compound	symmetry	case	functional	formation energy [eV/atom]
Ta₅Si₂.₂₅Ge₀.₇₅	I4/mcm	chemically disordered alloy	r²SCAN	-0.60
Ti₀.₂₅Zr₀.₇₅Si₂	Cmcm	chemically disordered alloy	r²SCAN	-0.61
Cd3ZnTe4	P-43m	-	r2SCAN+rVV10	-0.51
orthorhombic Sc₅As₄Se	Immm	-	r²SCAN	-1.68
FeN2	Pnnm	-	r²SCAN	0.16
Sr2Au3Ga5	Ibam	-	r²SCAN	-0.62
rhombohedral germanium antimonide (GeSb)	R3̄m	-	r2SCAN+rVV10	0.10
beta-hafnium nitride bromide	R3̄m	-	r2SCAN+rVV10	-1.95